Calculated properties

IrAl3 (P63/mmc), self-supporting film (orientation (11-20), thickness 0.85 nm), decomposed using atomic-sphere projections, conduction along [1-100] at 300 K, film of 4 atomic planes | r2SCAN meta-GGA | share of the ballistic conductance (layer 1 from the top, Al/Ir): 29.8 % | share of the ballistic conductance (layer 2 from the top, Al/Ir): 20.2 %
2H-WSe2, O–Ta defect pair (O_Se–Ta_W), 2H polytype, at the measured lattice, charge -1, atom: O with 2 W at 2.07 Å and 1 Ta at 2.08 Å, part of the defect | HSE06 ΔSCF on r2SCAN geometries (remark: such values missed their lab check) | core-level O 1s binding-energy shift (relative to O on Se's site at charge 0): -0.58 eV